First-principles data

Within DFT-HSE06, a thin (100)-oriented layer of Cu8 Pd1 (~12 Å thick ({110} of the parent cubic lattice)) (remark: doubtful) is found to have a density of states within about 0.2 eV of the Fermi level of 0.233 states/eV per atom.

Within DFT-PBEsol, the (110) surface of Fe4PtNi (Pmmm) (8.3 Å film) is found to have a work function of 5.03 eV.

Within DFT-r2SCAN, Ta (Im-3m) is found to have a lattice constant a of 3.311 Å, a density of 16.56 g/cm³, a mean distance to the nearest neighbour of 2.867 Å and a mean distance from Ta to its 8 nearest neighbours of 2.867 Å. When it is measured, a = 3.296 Å (bcc, 293 K) and the density is 16.6 g/cm³ (cubic).

Within r2SCAN+rVV10, Ca1 S5 Sn2 (Pmmn) is found to have an energy of formation of -0.96 eV/atom.

MoPt2 (Immm) was studied in DFT-r2SCAN, where its energy of formation equals -0.39 eV/atom.

the As1 Ba1 Pt2 Sb1 (0 1 0) surface (P2_1/m) (9.3 Å slab) was studied in r2SCAN-L (remark: doubtful: the cells may differ in a second way, such as a distortion that only some of them made, so their differences needn't come from the stated change), where its work function equals 3.65 eV.

Within optB88-vdW, a chlorine-on-sulfur substitution in Cu2 Mg1 S1 Se3 Si1 (Cm) (sublattice concentration 1/4) is found to have a net spin moment of the cell of 1 μB and a largest spin moment on one atom of 0.413 μB.

Within DFT-PBEsol, the Ni1 Pt2 W1 (1 0 0) surface (I4/mmm) (7.6 Å slab) is found to have a theoretical band gap of 0.00 eV.

A neutral vacancy on the nickel sublattice in Mg1 Ni1 Pd1 Sc1 (F-43m) (32-atom host supercell) was studied in DFT-HSE06, where its density of states within about 0.4 eV of the Fermi level equals 0.488 states/eV per atom.

Within DFT (LDA), Ag2CuSn (P4/mmm) is found to have a density of states within about 0.4 eV of the Fermi level of 0.302 states/eV per atom.

Within DFT-PBEsol, Na2 S4 Sb1 Sc1 (P2/m) is found to have a mean electron mass of 0.83 m_e.

CsCo2P2 (I4/mmm) was studied in MACE-MPA-0 (machine-learned potential), where its volume equals 20.1 Å³/atom.

A gold-on-cadmium substitution in cinnabar-type cadmium(II) telluride (sublattice concentration 1/12) was studied in DFT-HSE06 (remark: doubtful: it includes the strain energy of another functional's geometry), where its substitution energy equals 1.66 eV.

Al2 Co1 Cu1 (Fm-3m) was studied in DFT (LDA) (remark: doubtful: it includes the strain energy of another functional's geometry), where its energy of formation equals -0.39 eV/atom.

Within mBEEF, a neutral Ca interstitial in CaScIn6 (P4/mmm) (32-atom cell, from the pure elements) (remark: doubtful: it includes the strain energy of another functional's geometry) is found to have a defect formation energy of 1.92 eV.

Within vdW-DF3-opt2, the Ge2 Si1 (1 0 0) surface (P2/m) (H-terminated 10.3 Å slab) is found to have an ionization energy of 4.79 eV.